{"formula": "surface reaction Rh(CH2CHCH2)(CO)2_ads → Rh(CO)2_ads + CH2CHCH2_ads over Rh(111)", "xc": "rev-vdW-DF2", "remark": "DFT didn't follow the whole path", "d(Rh–C) at the transition state for the bond being cleaved [angstrom]": 2.20, "abs(ν_imag) at the TS, rigid slab [cm⁻¹]": 66, "transition-state net Bader charge of the adsorbate [e]": -0.40, "ΔE_ZPE‡ for the forward reaction [eV]": -0.10}